Relaxed structures from a DFT study of these cases:
- C on O's site with added H near the interface of amorphous HfO2 on amorphous In3GaZn2O8
- C on O's site near the interface of amorphous HfO2 on amorphous In3GaZn2O8

They can include metastable forms and reference structures, such as a clean host or a free molecule. Learned potentials proposed many of the starting structures, and made any amorphous part.

A periodic cell (CGa10Hf40In30O159Zn20, charge +2), relaxed in r2SCAN:
260
Lattice="11 0 0 0 11 0 0 0 26.6804" pbc="T T T"
O 4.394 5.735 0.343
In 1.748 9.237 0.252
O 5.075 0.01 0.52
Ga 0.866 4.071 0.73
O 3.496 8.258 0.745
In 9.659 1.822 0.925
O 10.532 5.378 0.905
Zn 5.059 1.875 1.066
O 0.438 7.77 1.132
O 7.025 5.303 1.426
Zn 6.936 7.396 1.426
O 7.435 9.639 1.476
O 8.886 7.337 1.619
In 9.646 9.386 1.773
O 0.616 2.608 1.915
O 0.733 10.198 1.902
In 1.908 0.941 1.962
O 1.977 5.059 1.952
In 4.881 9.511 1.958
In 3.675 6.518 2.106
Zn 7.23 0.428 2.202
In 8.906 5.242 2.317
O 9.258 0.398 2.444
O 3.586 2.152 2.433
Zn 5.907 4.134 2.424
Ga 0.759 6.439 2.404
O 6.431 2.287 2.462
O 9.177 3.186 2.755
O 5.405 7.616 2.766
O 3.15 10.41 2.963
Zn 3.03 3.808 3.255
O 2.128 7.311 3.352
O 4.607 5.033 3.487
O 5.802 10.724 3.535
O 10.541 5.872 3.655
In 1.567 9.237 3.709
Zn 4.259 0.868 3.836
Zn 7.746 2.442 3.887
O 10.311 9.095 3.891
In 0.011 3.383 3.967
O 7.937 5.622 4.233
O 0.722 1.263 4.257
In 9.969 0.134 4.463
In 5.798 6.605 4.639
In 9.272 7.37 4.595
O 1.858 3.974 4.752
O 7.331 8.102 4.849
O 8.03 0.702 4.862
In 6.662 9.939 5.283
O 3.551 1.314 5.538
O 7.044 3.116 5.6
O 9.818 3.642 5.665
O 3.867 6.999 5.732
Ga 8.107 4.647 5.831
O 1.884 9.453 5.811
In 2.605 5.348 6.105
In 1.58 0.993 6.178
O 6.344 5.534 6.328
O 10.62 0.059 6.529
O 10.06 7.8 6.477
O 4.822 9.724 6.457
Ga 3.373 8.549 6.594
Zn 5.462 3.648 6.738
In 7.674 1.448 6.809
Zn 0.259 9.209 6.947
Ga 4.367 0.453 6.951
O 7.471 10.393 7.158
O 3.728 4.168 7.372
O 1.049 5.62 7.435
O 5.654 1.621 7.475
O 8.844 5.211 7.519
In 10.726 3.998 7.595
O 0.863 2.208 7.869
Ga 9.283 6.986 7.881
O 2.849 0.305 7.987
O 8.962 2.296 8.142
Zn 6.326 6.162 8.125
O 7.643 7.542 8.441
O 2.895 8.207 8.357
In 10.308 0.696 8.592
O 6.218 4.063 8.612
O 0.378 9.809 8.889
Zn 1.504 6.784 8.973
In 7.086 9.457 8.975
Zn 2.352 1.96 9.068
O 10.492 7.183 9.325
Zn 5.775 1.896 9.427
In 8.145 3.916 9.372
In 4.225 4.563 9.395
In 2.376 9.937 9.63
O 10.206 4.386 9.747
O 8.931 10.206 9.666
O 5.34 6.343 9.801
O 3.986 2.531 9.921
O 6.308 0.116 10.045
O 2.678 5.73 10.187
Ga 10.213 8.931 10.21
O 10.155 1.335 10.599
O 7.256 2.517 10.634
O 2.021 0.811 10.684
In 3.908 7.587 10.715
Ga 9.79 6.051 10.801
O 1.799 8.131 10.831
O 6.236 8.691 10.837
O 8.07 5.301 10.979
In 8.225 0.708 11.131
O 3.857 9.717 11.101
O 8.992 7.789 11.259
In 6.913 6.877 11.473
In 10.689 3.115 11.588
Ga 5.542 10.291 11.603
Zn 0.555 0.376 11.839
In 3.525 1.838 11.933
In 1.828 4.734 11.882
O 10.779 9.605 11.921
O 3.8 3.973 12.192
O 10.925 5.83 12.218
Zn 6.478 3.06 12.281
O 5.523 1.22 12.407
O 4.939 6.848 12.549
O 7.72 10.491 12.746
In 1.207 8.188 12.823
C 9.043 3.177 13.129
In 9.041 8.837 13.101
O 8.156 2.219 13.215
O 10.831 1.33 13.286
Ga 4.562 5.189 13.312
O 2.195 6.364 13.487
O 2.6 1.009 13.572
O 6.162 4.302 13.631
O 5.21 9.985 13.576
O 7.485 7.509 13.691
Zn 5.672 8.126 13.935
O 1.044 3.906 14.034
O 9.17 4.01 14.076
O 10.546 7.743 14.079
Hf 6.448 0.503 14.278
Hf 0.076 5.689 14.338
Zn 3.358 10.391 14.327
O 2.293 8.756 14.601
Hf 1.176 2.031 14.72
Zn 9.88 0.585 14.856
O 5.162 1.945 15.073
O 4.194 5.289 15.126
O 8.159 0.153 15.357
Zn 8.051 6.698 15.363
Hf 3.057 6.989 15.406
O 0.588 10.911 15.47
Hf 5.772 3.882 15.686
O 4.854 8.015 15.654
O 10.447 2.309 15.787
O 9.679 5.699 15.79
O 1.347 6.019 15.967
O 2.494 2.382 16.242
O 7.466 2.677 16.245
O 5.897 10.814 16.185
O 6.895 5.402 16.336
O 3.174 10.691 16.303
Hf 9.225 3.765 16.418
Hf 1.432 9.725 16.732
Hf 4.35 1.232 16.859
O 7.648 7.94 16.916
Hf 5.806 8.936 17.183
Hf 7.789 0.843 17.291
O 4.751 3.387 17.33
O 2.556 7.827 17.346
O 10.809 8.211 17.392
O 0.116 4.168 17.592
O 9.502 10.657 17.657
Hf 1.966 3.304 17.916
Hf 0.803 6.495 17.873
O 8.617 4.618 18.162
O 5.965 1.253 18.33
O 9.185 2.057 18.252
Hf 7.069 5.987 18.306
Hf 9.042 8.761 18.292
O 5.346 7.381 18.412
O 4.516 9.885 18.533
O 7.236 9.99 18.49
O 1.305 10.653 18.505
O 3.359 1.904 18.688
O 2.239 5.128 18.79
O 0.849 2.119 19.094
Hf 10.468 0.538 19.243
Hf 5.25 2.998 19.443
Hf 10.034 3.66 19.423
O 5.998 4.815 19.361
O 8.344 7.156 19.436
Hf 3.674 8.126 19.42
O 10.69 5.854 19.547
O 1.518 7.646 19.715
O 10.031 9.424 19.969
Hf 5.922 10.702 20.028
Hf 2.513 0.653 20.094
O 6.826 2.415 20.51
O 4.521 1.011 20.726
O 9.817 1.923 20.705
O 8.711 4.496 20.715
Hf 1.546 5.712 20.727
O 3.645 6.565 20.709
O 2.722 9.675 20.731
O 5.101 9.022 20.912
O 0.634 0.157 21.006
O 0.493 3.952 21.04
Hf 9.3 6.339 21.135
O 4.3 3.677 21.151
Hf 0.708 9.047 21.192
O 7.369 10.643 21.359
O 2.301 1.901 21.712
O 0.127 6.951 21.893
Hf 7.507 3.454 21.99
Hf 0.311 2.107 22.089
O 8.034 7.605 22.074
Hf 4.437 5.466 22.247
O 6.445 5.181 22.393
Hf 4.163 2.126 22.648
O 2.284 5.597 22.593
Hf 3.919 9.112 22.599
Hf 8.224 9.515 22.656
O 1.975 8.542 22.822
O 10.24 9.383 22.784
O 4.223 0.006 23.113
O 8.897 5.366 23.078
O 6.209 2.334 23.253
O 8.924 2.592 23.271
O 4.822 7.357 23.294
O 4.065 4.024 23.643
O 0.621 0.648 23.72
O 0.46 3.227 23.81
Hf 7.292 6.574 23.805
Hf 1.377 6.858 23.856
O 7.303 8.631 24.264
O 8.635 10.904 24.252
O 3.225 1.802 24.546
Hf 9.753 4.186 24.532
Hf 7.542 1.69 24.679
Hf 10.526 10.23 24.686
O 6.155 0.167 24.927
O 10.956 5.887 24.915
O 3.745 9.181 24.87
O 5.784 5.779 24.995
O 2.825 6.293 25.088
O 0.601 8.482 25.243
Hf 4.148 0.101 25.258
Hf 1.203 1.876 25.259
O 8.079 3.492 25.492
O 8.427 6.257 25.503
Hf 3.889 4.311 25.608
Hf 4.519 7.369 25.593
Hf 7.31 9.87 26.069
O 10.868 0.548 26.195
O 10.635 3.112 26.194
O 9.314 9.131 26.223
O 5.324 3.14 26.346
O 2.208 3.479 26.287
Zn 6.796 4.678 26.299
Hf 10.059 7.092 26.357
O 2.408 0.298 26.513
O 7.946 0.944 26.648
O 6.063 8.283 26.561

A periodic cell (CGa10Hf40In30O159Zn20, charge +4), relaxed in r2SCAN:
260
Lattice="11 0 0 0 11 0 0 0 26.6804" pbc="T T T"
In 1.713 9.211 0.25
O 4.331 5.701 0.337
O 5.081 10.94 0.496
Ga 0.813 4.04 0.732
O 3.456 8.217 0.743
In 9.611 1.779 0.924
O 10.5 5.36 0.9
Zn 5.069 1.808 1.038
O 0.393 7.748 1.132
O 6.975 5.244 1.42
Zn 6.894 7.33 1.388
O 7.4 9.607 1.482
O 8.839 7.298 1.586
In 9.604 9.352 1.769
In 1.878 0.911 1.948
O 0.57 2.567 1.899
O 0.693 10.175 1.899
O 1.926 5.005 1.978
In 4.868 9.455 1.958
In 3.639 6.468 2.115
Zn 7.196 0.347 2.291
In 8.865 5.218 2.296
O 3.573 2.1 2.381
Zn 5.869 4.058 2.417
Ga 0.714 6.405 2.399
O 9.218 0.369 2.46
O 6.383 2.205 2.494
O 9.136 3.162 2.744
O 5.395 7.556 2.757
O 3.136 10.37 2.918
Zn 2.995 3.732 3.216
O 2.092 7.264 3.342
O 4.57 4.965 3.486
O 5.784 10.628 3.591
O 10.5 5.829 3.664
In 1.55 9.202 3.668
Zn 4.259 0.823 3.789
Zn 7.742 2.376 3.875
In 10.973 3.355 3.937
O 10.266 9.047 3.877
O 0.691 1.243 4.234
O 7.89 5.603 4.205
In 9.97 0.087 4.466
In 5.799 6.528 4.605
In 9.257 7.336 4.639
O 1.854 3.8 4.765
O 8.012 0.615 4.89
O 7.3 8.013 5.042
In 6.671 9.888 5.37
O 3.52 1.32 5.466
O 7.058 3.068 5.578
O 9.768 3.548 5.652
O 3.896 6.892 5.672
O 1.909 9.35 5.741
Ga 8.11 4.616 5.786
In 2.674 5.209 6.031
In 1.55 1.187 6.168
O 6.321 5.429 6.334
O 4.806 9.674 6.443
O 10.652 0.101 6.526
O 10.02 7.924 6.496
Ga 3.386 8.455 6.476
Zn 5.52 3.533 6.731
In 7.705 1.435 6.802
Ga 4.283 0.404 6.859
Zn 0.328 9.257 6.882
O 1.03 5.482 7.25
O 7.598 10.37 7.269
O 5.655 1.478 7.374
O 3.833 4.124 7.359
O 8.829 5.361 7.371
In 10.59 3.986 7.588
O 2.784 0.358 7.912
Zn 6.541 6.308 7.926
Ga 9.375 7.027 7.902
O 0.781 2.217 7.957
O 8.969 2.239 8.178
O 2.873 8.08 8.234
In 10.32 0.683 8.598
Zn 1.562 6.645 8.673
O 6.403 3.671 8.774
O 7.781 7.592 8.764
O 0.473 9.807 8.834
In 7.381 9.712 9.183
Zn 5.685 1.775 9.316
Zn 2.187 1.996 9.258
In 4.424 4.446 9.349
O 10.694 7.154 9.254
In 2.516 9.862 9.437
O 10.094 4.442 9.637
O 5.49 6.32 9.579
In 8.213 3.462 9.824
O 3.976 2.478 9.865
O 9.244 10.354 9.941
O 2.765 5.662 9.963
Ga 10.508 8.891 10.222
O 6.439 0.306 10.271
O 4.376 9.399 10.352
In 3.897 7.391 10.517
O 2.273 0.52 10.691
Ga 9.936 5.962 10.708
O 9.394 2.023 10.892
In 7.054 6.939 10.914
O 1.961 8.135 10.901
O 1.538 3.042 11.112
O 9.322 7.679 11.231
O 6.944 8.933 11.227
O 6.589 2.92 11.302
O 8.159 5.237 11.271
Ga 5.58 10.165 11.469
In 2.031 4.971 11.812
In 3.351 2.102 11.874
O 0.027 9.655 11.9
In 9.074 0.282 12.025
In 10.675 3.125 12.096
O 3.926 4.155 12.102
O 10.94 5.31 12.13
Zn 1.131 0.216 12.158
C 6.5 2.117 12.227
O 5.145 6.848 12.336
O 5.367 1.525 12.543
In 1.253 8.188 12.843
O 7.482 1.71 12.991
O 10.754 1.239 13.098
In 8.994 8.696 13.089
Zn 7.953 5.068 13.236
Ga 4.88 5.198 13.213
O 5.344 10.056 13.381
O 2.557 0.9 13.479
O 2.111 6.314 13.479
O 6.333 4.255 13.791
O 7.625 7.183 13.784
Zn 5.84 8.037 13.821
O 1.006 3.661 13.872
O 10.572 7.486 13.911
O 9.385 4.378 14.278
Hf 6.25 0.639 14.445
Hf 0.129 5.57 14.39
Zn 3.392 10.349 14.365
O 2.397 8.706 14.505
Hf 1.057 1.842 14.776
O 4.285 5.359 14.986
O 5 2.017 15.17
O 7.986 0.227 15.368
Hf 3.101 6.974 15.382
O 0.6 10.743 15.355
Zn 9.825 0.233 15.525
O 4.912 8.082 15.512
Zn 8.275 6.759 15.587
O 10.337 2.18 15.752
Hf 5.713 3.959 15.793
O 1.508 5.794 15.943
O 2.348 2.324 16.229
O 7.394 2.718 16.239
O 9.962 5.898 16.166
O 5.721 10.836 16.228
O 3.091 10.691 16.274
Hf 9.219 3.789 16.361
O 6.916 5.452 16.357
Hf 1.424 9.644 16.838
Hf 4.212 1.232 16.936
O 7.625 8.018 16.929
O 2.507 7.86 17.231
Hf 5.756 8.931 17.168
Hf 7.67 0.923 17.361
O 4.543 3.461 17.363
O 10.767 8.255 17.378
O 0.051 4.061 17.539
O 9.477 10.699 17.552
Hf 0.547 6.352 17.689
Hf 1.947 3.321 17.918
O 8.571 4.603 18.113
O 5.87 1.307 18.333
O 9.095 2.042 18.277
Hf 7.049 5.994 18.344
Hf 9.001 8.811 18.317
O 5.282 7.381 18.355
O 4.457 9.892 18.515
O 7.19 10.053 18.48
O 1.258 10.664 18.508
O 3.278 1.893 18.711
O 2.094 5.172 18.715
O 0.798 2.133 19.099
Hf 10.412 0.571 19.267
O 5.937 4.831 19.34
Hf 9.97 3.667 19.427
O 8.316 7.197 19.431
Hf 3.611 8.135 19.444
Hf 5.179 3.027 19.488
O 10.609 5.844 19.477
O 1.474 7.712 19.721
O 9.967 9.519 19.947
Hf 5.837 10.69 20.051
Hf 2.446 0.678 20.156
O 6.769 2.449 20.511
O 3.599 6.531 20.647
O 4.466 1.021 20.739
O 9.751 1.945 20.702
O 8.605 4.52 20.654
Hf 1.478 5.766 20.66
O 2.671 9.708 20.753
O 5.023 9 20.898
O 0.568 0.184 21.013
O 0.401 3.992 21.03
Hf 9.243 6.332 21.149
O 4.22 3.683 21.151
Hf 0.659 9.059 21.2
O 7.286 10.622 21.363
O 2.236 1.929 21.745
O 0.062 6.97 21.841
Hf 7.473 3.471 22.008
Hf 0.236 2.142 22.116
O 7.981 7.592 22.07
Hf 4.363 5.48 22.251
O 6.376 5.176 22.391
O 2.217 5.618 22.537
Hf 3.853 9.113 22.626
Hf 4.117 2.138 22.675
Hf 8.162 9.506 22.669
O 1.912 8.543 22.819
O 10.18 9.369 22.773
O 8.835 5.327 23.044
O 4.159 0.01 23.116
O 6.168 2.339 23.242
O 8.909 2.583 23.257
O 4.753 7.348 23.274
O 4.004 4.031 23.637
O 0.56 0.653 23.716
O 0.428 3.243 23.823
Hf 7.238 6.557 23.808
Hf 1.333 6.84 23.852
O 8.594 10.89 24.24
O 7.244 8.613 24.265
Hf 9.703 4.184 24.547
O 3.194 1.809 24.566
Hf 7.506 1.668 24.668
Hf 10.48 10.216 24.684
O 6.111 0.158 24.901
O 10.908 5.881 24.897
O 3.702 9.165 24.863
O 5.735 5.772 24.996
O 2.777 6.269 25.067
O 0.557 8.467 25.24
Hf 4.108 0.087 25.259
Hf 1.154 1.861 25.263
O 8.019 3.477 25.465
O 8.398 6.215 25.478
Hf 3.835 4.275 25.612
Hf 4.464 7.346 25.605
Hf 7.247 9.867 26.082
O 10.833 0.519 26.198
O 10.572 3.085 26.189
O 9.26 9.114 26.213
O 5.28 3.111 26.346
O 2.15 3.463 26.288
Zn 6.735 4.642 26.289
Hf 10.016 7.085 26.349
O 2.375 0.273 26.507
O 7.905 0.925 26.626
O 6.019 8.254 26.562

A periodic cell (CGa10Hf40In30O159Zn20, charge +5, net moment 1 μB), relaxed in r2SCAN:
260
Lattice="11 0 0 0 11 0 0 0 26.6804" pbc="T T T"
O 7.91 0.883 0.046
In 1.741 9.231 0.261
O 4.401 5.714 0.359
O 5.091 0.007 0.554
Ga 0.862 4.067 0.737
O 3.482 8.24 0.753
In 9.666 1.807 0.937
O 10.512 5.374 0.9
Zn 5.011 1.893 1.063
O 0.394 7.775 1.165
O 7.019 5.321 1.434
Zn 6.937 7.387 1.484
O 7.447 9.588 1.502
O 8.859 7.341 1.7
In 9.717 9.355 1.776
O 0.601 2.609 1.926
O 0.753 10.194 1.926
In 1.897 0.946 2.01
O 1.964 5.057 1.96
In 4.818 9.502 1.975
Zn 7.182 0.449 2.076
In 3.669 6.501 2.115
In 8.903 5.201 2.325
O 9.203 0.342 2.421
O 3.581 2.154 2.438
O 6.42 2.291 2.449
Zn 5.901 4.147 2.444
Ga 0.755 6.434 2.428
O 9.157 3.146 2.76
O 5.394 7.619 2.778
O 3.155 10.417 3.011
Zn 3.021 3.801 3.26
O 2.128 7.302 3.365
O 4.596 5.034 3.514
O 5.835 10.735 3.477
O 10.53 5.838 3.657
In 1.578 9.229 3.741
Zn 4.291 0.884 3.841
Zn 7.708 2.422 3.9
O 10.323 9.093 3.912
In 0.003 3.376 3.973
O 0.733 1.249 4.234
O 7.919 5.612 4.228
In 9.958 0.146 4.447
In 9.243 7.364 4.562
In 5.784 6.614 4.665
O 1.86 3.94 4.768
O 8.018 0.698 4.865
O 7.31 8.106 4.862
In 6.669 9.959 5.28
O 3.568 1.35 5.528
O 7.031 3.106 5.617
O 9.787 3.603 5.663
Ga 8.087 4.636 5.824
O 3.87 7.017 5.779
O 1.892 9.447 5.834
In 2.649 5.322 6.078
In 1.588 1.018 6.182
O 6.349 5.528 6.343
O 10.046 7.768 6.446
O 10.599 0.119 6.499
O 4.831 9.753 6.471
Ga 3.384 8.578 6.62
In 7.716 1.451 6.821
Zn 5.454 3.633 6.803
Zn 0.181 9.243 6.828
Ga 4.364 0.493 6.959
O 7.533 10.383 7.157
O 1.036 5.58 7.354
O 5.69 1.612 7.471
O 3.742 4.255 7.466
O 8.84 5.193 7.525
In 10.705 3.968 7.566
O 0.84 2.213 7.878
Ga 9.307 6.964 7.866
O 2.835 0.366 7.965
Zn 6.396 6.141 8.124
O 8.964 2.252 8.232
O 2.927 8.218 8.441
O 7.713 7.533 8.542
In 10.356 0.702 8.632
O 6.236 4.019 8.646
O 0.38 9.795 8.729
Zn 1.551 6.715 8.791
In 7.156 9.492 8.973
Zn 2.253 2.101 9.187
O 10.57 7.14 9.301
Zn 5.802 1.91 9.427
In 8.143 3.933 9.396
In 4.231 4.573 9.511
In 2.354 10.002 9.559
O 10.221 4.365 9.726
O 5.452 6.264 9.809
O 9.01 10.201 9.755
O 4.027 2.53 9.89
O 6.314 0.125 10.053
Ga 10.343 8.901 10.132
O 2.702 6.089 10.26
O 2.022 0.733 10.649
In 4.151 7.667 10.557
O 7.301 2.521 10.694
O 10.265 1.255 10.772
Ga 9.868 6.099 10.794
O 6.209 8.695 10.787
O 1.652 3.269 11.049
O 8.159 5.383 10.971
O 3.781 9.613 11.091
In 8.256 0.709 11.16
O 0.904 9.097 11.192
O 9.198 7.897 11.346
In 10.649 3.232 11.5
In 7.008 6.942 11.48
Ga 5.495 10.348 11.604
Zn 0.624 0.194 11.86
In 3.317 2.013 11.872
In 2.05 5.077 12.024
O 3.985 4.161 12.074
O 10.941 5.51 12.156
Zn 6.394 2.965 12.295
O 5.315 1.265 12.418
O 5.01 6.901 12.524
O 7.42 10.501 12.657
C 9.143 3.091 13.141
O 8.302 2.116 13.184
In 0.964 8.522 13.174
In 8.884 8.947 13.182
O 10.467 10.338 13.213
Ga 4.808 5.24 13.292
O 2.226 0.977 13.425
O 2.044 6.603 13.522
O 5.047 10.031 13.606
O 6.286 4.227 13.669
O 7.427 7.546 13.703
O 1.108 3.853 13.893
Zn 5.601 8.19 13.927
O 9.166 4.017 13.995
O 10.35 7.557 14.03
Hf 6.356 0.5 14.294
Hf 0.034 5.632 14.336
Zn 3.26 10.507 14.352
O 2.209 8.841 14.803
Hf 1.242 2.08 14.866
Zn 9.941 0.297 14.957
O 4.19 5.299 15.039
O 5.074 1.933 15.084
O 8.123 0.063 15.297
Zn 8.05 6.668 15.357
Hf 3.033 6.982 15.421
O 10.35 2.24 15.47
O 0.708 0.065 15.604
Hf 5.754 3.862 15.708
O 4.821 8.014 15.656
O 9.654 5.607 15.795
O 1.334 5.966 15.967
O 7.439 2.61 16.19
O 5.898 10.815 16.212
O 2.51 2.494 16.267
O 6.87 5.382 16.338
O 3.189 10.76 16.323
Hf 9.202 3.684 16.416
Hf 1.484 9.73 16.803
Hf 4.406 1.221 16.936
O 7.658 7.913 16.901
Hf 5.81 8.898 17.19
Hf 7.792 0.772 17.258
O 4.792 3.365 17.372
O 2.562 7.808 17.357
O 10.832 8.22 17.362
O 0.107 4.003 17.536
O 9.526 10.625 17.619
Hf 0.821 6.517 17.88
Hf 1.972 3.299 18.012
O 8.601 4.559 18.141
O 9.221 2.022 18.165
Hf 7.069 5.957 18.317
Hf 9.048 8.735 18.285
O 6.01 1.23 18.365
O 5.356 7.36 18.418
O 4.529 9.868 18.531
O 7.255 9.96 18.477
O 1.332 10.623 18.572
O 3.373 1.874 18.708
O 2.222 5.127 18.796
O 0.868 2.073 19.147
Hf 10.469 0.502 19.259
Hf 10.017 3.623 19.413
O 6.006 4.811 19.401
O 8.353 7.131 19.427
Hf 5.281 2.986 19.49
O 10.692 5.824 19.502
Hf 3.693 8.114 19.461
O 1.522 7.639 19.716
O 10.039 9.412 19.953
Hf 5.932 10.68 20.04
Hf 2.519 0.639 20.137
O 6.848 2.408 20.545
O 4.538 0.989 20.749
O 9.8 1.903 20.684
O 8.707 4.481 20.699
Hf 1.534 5.702 20.741
O 3.636 6.535 20.711
O 2.727 9.659 20.763
O 5.1 9 20.925
O 0.622 0.14 21.036
O 0.481 3.937 21.029
Hf 9.3 6.317 21.127
O 4.293 3.654 21.165
Hf 0.708 9.035 21.207
O 7.391 10.617 21.35
O 2.298 1.888 21.744
O 0.123 6.935 21.878
Hf 7.53 3.454 22.02
Hf 0.303 2.09 22.094
O 8.048 7.581 22.084
Hf 4.433 5.449 22.257
O 6.439 5.163 22.408
O 2.277 5.576 22.602
Hf 3.916 9.101 22.626
Hf 4.164 2.113 22.673
Hf 8.219 9.493 22.665
O 1.969 8.527 22.841
O 10.23 9.368 22.795
O 8.885 5.313 23.077
O 4.218 10.996 23.139
O 6.219 2.328 23.28
O 8.924 2.559 23.3
O 4.808 7.334 23.305
O 0.614 0.631 23.738
O 4.066 4.013 23.655
O 0.461 3.207 23.815
Hf 7.292 6.542 23.802
Hf 1.389 6.839 23.868
O 7.273 8.604 24.268
O 8.616 10.872 24.294
Hf 9.761 4.155 24.547
O 3.23 1.794 24.572
Hf 7.522 1.681 24.699
Hf 10.526 10.213 24.696
O 6.152 0.146 24.941
O 10.958 5.868 24.91
O 3.761 9.164 24.89
O 5.794 5.772 25.013
O 2.836 6.284 25.107
Hf 4.145 0.089 25.281
Hf 1.207 1.858 25.274
O 0.597 8.459 25.262
O 8.096 3.45 25.546
O 8.431 6.237 25.508
Hf 3.888 4.29 25.619
Hf 4.524 7.348 25.606
Hf 7.316 9.832 26.026
O 10.857 0.527 26.215
O 10.643 3.093 26.204
O 9.308 9.099 26.241
O 5.343 3.12 26.331
O 2.207 3.467 26.303
Zn 6.803 4.664 26.309
Hf 10.067 7.062 26.343
O 2.409 0.284 26.536
O 6.083 8.275 26.615
